Calculated properties

[r2SCAN] cobalt niobium oxide CoNbO3 in #148 (remark: not the ground state): D_calc = 6.034 g/cm^3, mean NN distance = 1.991 Å, lattice constant a = 5.292 Å, c-axis length = 13.61 Å, ⟨dNN⟩ (Nb site, 6-fold coordination) = 2.038 Å
[r2SCAN] Zn3TiRh4 intermetallic in #123: D_calc = 10.06 g/cm^3, mean NN distance = 2.598 Å, lattice constant a = 4.241 Å, c-axis length = 6.017 Å, ⟨dNN⟩ (Zn site, 8-fold coordination) = 2.598 Å
[r2SCAN] cesium potassium thallium fluoride Cs2KTlF4 in #8: D_calc = 4.925 g/cm^3, mean NN distance = 2.597 Å, lattice constant a = 8.147 Å, b = 8.215 Å, c-axis length = 5.897 Å, interaxial angle β in the conventional cell = 90.37 deg
[r2SCAN] MgYCu2 in Fm-3m: D_calc = 5.509 g/cm^3, mean NN distance = 2.865 Å, lattice constant a = 6.617 Å, ⟨dNN⟩ (Y site, 8-fold coordination) = 2.865 Å
[r2SCAN] Ga3AsBi2 in #119: D_calc = 6.764 g/cm^3, mean NN distance = 2.626 Å, lattice constant a = 4.326 Å, c-axis length = 18.42 Å, ⟨dNN⟩ (Bi site, 4-fold coordination) = 2.710 Å
[r²SCAN+D3(BJ)] TiPb2S3Se3 in #156: D_calc = 6.056 g/cm^3, mean NN distance = 2.644 Å, lattice constant a = 3.756 Å, c-axis length = 17.84 Å, ⟨dNN⟩ (Pb site, 6-fold coordination) = 2.718 Å
[r2SCAN] MoSi2-type Ti2Zn: D_calc = 5.547 g/cm^3, mean NN distance = 2.748 Å, lattice constant a = 3.023 Å, c-axis length = 10.56 Å, ⟨dNN⟩ (Zn site, 8-fold coordination) = 2.748 Å [lab value: a = 3.036, c = 10.678 Å (C11_b (MoSi2 type))]
[r2SCAN] Mg4Hg3O7 in I4/mmm: D_calc = 7.998 g/cm^3, mean NN distance = 2.111 Å, lattice constant a = 3.193 Å, c-axis length = 33.02 Å, ⟨dNN⟩ (Hg site, 6-fold coordination) = 2.432 Å